Calculated properties

Os(0001) on AlF3(01−12) (rhombohedral trifluoride structure) was studied in r2SCAN+rVV10, where its vertical distance across the interface equals 2.14 Å.

Within r2SCAN+rVV10, Re(0001) on HfO2(001) (baddeleyite structure) is found to have a vertical distance across the interface of 1.46 Å.

a B3 BeTe (110)/cubic MnS (100) junction was studied in r2SCAN+rVV10 with HSE06 band edges, where its hole barrier from the film into the substrate equals 0.320 eV and its electron barrier from the substrate into the film equals -0.116 eV.

amorphous SiO2/HfO2 with an oxide layer of 75% Lu and 25% Zr was studied in DFT-r2SCAN (remark: a learned potential made the glass), where its V_th shift equals -0.255 V, its change in thickness on adding the layer equals 2.54 Å and its formation energy per cation from the crystalline oxide equals 0.210 eV.